The Sn impurity on the (111) surface of cubic Rh [Fm3̄m] (Sn adatom in a terrace hcp hollow of the unreconstructed stepped (332) surface, 12.3 Å terraces separated by close-packed B steps with triangular microfacets, one adatom per 8.0 Å of step) was studied in GGA-PBEsol (remark: converged only to about 0.04 eV), where its ΔΦ relative to the clean surface equals -0.18 eV. Within DD-PBE0 on HSE06 geometries, a Ta substitutional on Si (Ta(Si)) in zinc blende Si₀.₅Ge₀.₅ (an ordered alloy, charge 0, spin 1/2, about D2d symmetry, nucleus: Ta with 4 Ge at 2.53 Å, part of the defect and with the most spin) is found to have a spin density integrated over the atom's Voronoi cell of 0.727 electrons. Within GGA-PBEsol, the band of the bend of OH bonded to two Al (the highest in wavenumber of 3 such; one mode per cell) at the reacting site before the step O-SiMe3* + Al2Me6 → O-Al2Me5* + SiMe4 (earlier: SiMe3(NMe2) binds at O-H and loses NMe2 as HNMe2) on hydroxylated α-Al₂O₃(0001) with a bridging OH density of 15.3 nm⁻² (1.4 nm² per periodic cell) (remark: not checked against measurements) is found to have an IR intensity per cell with the field normal to the surface of 71 km/mol. phosphorus diffusion toward the stepped Ir(211) surface from below (initial state: most stable subsurface site down to 2.15 Å, final state: most stable surface site, 1.4 P atoms nm⁻²) was studied in rev-vdW-DF2 + harmonic transition-state theory (remark: not checked against measurements; a host atom moved far off its site; metastable, as a structure with a displaced host atom lies lower; the saddle leads to a state with a displaced host atom), where its common logarithm of the first-order rate constant (s⁻¹) at 200 °C equals 11.8, its common logarithm of the first-order rate constant (s⁻¹) at 300 °C equals 12.0 and its common logarithm of the first-order rate constant (s⁻¹) at 400 °C equals 12.2. Within HSE06, Al at the Si site near the SiO₂-on-Al₀.₂₅Ga₀.₇₅N polar-face interfaces (1.9 Å from the N-face Al₀.₂₅Ga₀.₇₅N (0001̄) interface (interface 2) into the amorphous SiO₂, bonded to 1 N + 3 O) (remark: one site in one model; this method missed its lab check) is found to have an isotropic hyperfine coupling constant A_iso of the 14N nucleus with the most spin density, charge state 0 of 31.2 MHz. Within RPBE//r²SCAN+rVV10, the reaction O-SiHMe(OEt)* + O3 → O-SiMe(OEt)(OOOH)* (oxidant's insertion; following O-H* + SiHMe(OEt)2 → O-SiHMe(OEt)* + EtOH; the grafted Si is bonded to one O of the surface) on hydroxylated α-cristobalite SiO₂(101) with 4.9 single silanols per nm² (in-plane supercell area 1.63 nm²) (remark: not checked against measurements) is found to have an adsorption energy before reaction, E(adsorbed) − E(separated) of 0.22 eV, a reaction energy from separated reactants to product of -2.84 eV and an E(product, best site found) − E(separated reactants) of -2.95 eV. An In atom (bonded to 5 O; 2.55 Å from the defect) at interstitial H (charge -1; as a hydroxyl; nearest metals Ga at 2.4 Å, In at 2.4 Å, In at 2.5 Å, In at 2.7 Å and In at 3.5 Å) in amorphous indium-gallium oxide (3:1 In:Ga) was studied in r²SCAN (remark: such values missed their lab check, which had only other elements; a learned potential made the glass; metals trap two of the electrons, and in HSE06 such forms are almost never as stable as charge +1; includes a lasting rearrangement of the glass), where its ¹¹⁵In NMR quadrupolar coupling parameter C_Q equals -131 MHz and its asymmetry η_Q of the quadrupole coupling tensor equals 0.29. An In atom (bonded to 5 O; 3.67 Å from the defect) at an O vacancy holding one H (charge -1; as H on metal; the missing O was bonded to 4 In; nearest metals In at 1.9 Å, In at 2.1 Å, In at 2.4 Å, In at 2.9 Å and Ga at 3.5 Å) in In-Ga-Zn oxide (amorphous, 3:2:1 metal atomic ratio) was studied in r²SCAN (remark: such values missed their lab check, which had only other elements; a learned potential made the glass; it may ionize in a larger cell; metals trap two of the electrons, and in HSE06 such forms are almost never as stable as charge +1), where its ¹¹⁵In NMR quadrupolar coupling parameter C_Q equals 260 MHz and its asymmetry η_Q of the quadrupole coupling tensor equals 0.58. initially clean Au(100) after adsorption of 17.8 Cl atoms per nm² (1.34 nm² slab cell) was studied in r²SCAN+rVV10 (remark: a lower structure may exist; a rebuilt layer, which a real surface needn't reach; from a provisional projection), where its ICOHP_avg(Cl–Au) for introduced Cl bound to 2 Au (the highest of them more than 0.6 Å above that Cl) equals -1.92 eV and its average Cl-Au bond order (ICOBI) for added Cl bonded to 2 Au (at least one of them more than 0.6 Å above the Cl) equals 0.29. Brᵢ diffusion in cubic RuSi (ruthenium silicide) [Pm3̄m] (along the migration path, Br displaces a host Si atom and occupies its site) was studied in PBEsol + harmonic transition-state theory on rescaled r²SCAN geometries and vibrations (remark: not checked against measurements; the small cell strains the interstitial, raising its energy; the small cell strains the saddle, raising its energy; one saddle of the network is mostly a move of host atoms, with an assumed prefactor; the barrier differs much at the rougher settings that chose the path; most of the impurity would be trapped at vacancies, so a measured diffusivity would be lower), where its log₁₀[D(100 °C)/(m² s⁻¹)] equals -21.3, its log₁₀[D(400 °C)/(m² s⁻¹)] equals -15.2, its log₁₀[D(800 °C)/(m² s⁻¹)] equals -12.4, its activation energy for diffusion from the Arrhenius slope at 400 °C equals 1.01 eV and its common logarithm of the diffusion frequency factor D₀ in m²/s at 400 °C equals -7.7. Within r²SCAN ΔSCF on r²SCAN+rVV10 geometries, a C atom (in C2H5; bonded to 3 H and C, and to Ta of the surface) of reacted GaEt3 (split into C2H5Ga (on Ta), C2H5 (on Ta), C2H4 (on Ta) and H (on Ta)) on bare Ta(110) surface (surface coverage 0.81 nm⁻²) (remark: not checked against measurements; other products may be lower) is found to have a C 1s CLS (reference: C bonded to 3 H and C in gas-phase Et3Ga, work function φ of the adsorbate-free surface added) of -0.21 eV, an initial-state part of the C 1s shift (relative to C bonded to 3 H and C in gaseous GaEt3, after adding the adsorbate-free surface's work function) of 2.64 eV and a final-state (screening) part of the C 1s shift (relative to C bonded to 3 H and C in gaseous GaEt3, after adding the adsorbate-free surface's work function) of -2.85 eV. Within binary-encounter-Bethe (BEB) theory on G0W0 levels//ωB97X-D3(BJ), gaseous AlH(iBu) (name: hydrido(isobutyl)aluminium) (remark: not checked against measurements) is found to have a total electron-impact ionization cross section at 50 eV of 15.7 Å², a total electron-impact ionization cross section at 70 eV of 16.1 Å², a total electron-impact ionization cross section at 100 eV of 15.2 Å², a total electron-impact ionization cross section at 200 eV of 11.6 Å², a total electron-impact ionization cross section at 500 eV of 6.59 Å² and a total electron-impact ionization cross section at 1000 eV of 3.94 Å². Ga-site Fe with added H close to the a-SiO₂/a-InGaZnO₄ interface (at a depth of 2.6 Å in amorphous InGaZnO₄ from interface 1) was studied in r²SCAN (remark: one site in one model; a metastable level in HSE06; the glass itself may hold the carrier; includes a wider rearrangement of the stack; not checked against measurements), where its thermodynamic transition level ε(+3/+2) relative to the valence band maximum of amorphous InGaZnO₄ equals 0.25 eV and its thermodynamic transition level ε(+2/+1) relative to the valence band maximum of amorphous InGaZnO₄ equals 0.23 eV. The Mn–Li complex (Mn(Ga)–Liᵢ) in GaN (gallium nitride) (charge 0, spin 5/2, about Cs symmetry, nucleus: Ga with 4 N at 1.90 to 2.02 Å and 1 Li at 2.33 Å, 3.42 Å from the atom with the most spin, mean of 2 alike) was studied in HSE06 (remark: the isotropic part lacks core polarization), where its A_iso(⁶⁹Ga) equals 12.0 MHz and its ⁶⁹Ga anisotropic hyperfine parameter b (A∥ = a + 2b) equals 0.69 MHz. Within r²SCAN on r²SCAN+rVV10 geometries, an N atom (in C8H24N4Ta; bonded to 2 C and Ta; N-C 1.44 to 1.46 Å, N-Ta 2.00 Å; one of 3 alike) of reacted Ta(NMe2)5 (split into C8H24N4Ta (on Ge) and C2H6N (on Ge)) on pristine p(2×2)-reconstructed Ge(100) with buckled dimers (surface coverage 0.78 nm⁻²) (remark: other products may be lower) is found to have a Bader charge on N in the ground state of -1.25 e, a net Bader charge of the core-ionized nitrogen atom, core-hole charge included of -1.20 e and a screening electrons gained by the adsorbate with the core hole (Bader count, which overstates charge transfer) of 0.25. Within HSE06 on r²SCAN geometries, an O atom (bonded to 3 Ga; 2.81 Å from the defect) at an O vacancy holding one H (charge +1; as H on metal; the missing O was bonded to 1 In and 2 Ga; nearest metals Ga at 1.8 Å, Ga at 2.2 Å, In at 3.3 Å, In at 3.4 Å and Ga at 3.5 Å) in In-Ga-Zn oxide (amorphous, 1:2:1 metal atomic ratio) (remark: such values missed their lab check; a learned potential made the glass) is found to have a nuclear quadrupole coupling constant C_Q of ¹⁷O of 5.72 MHz.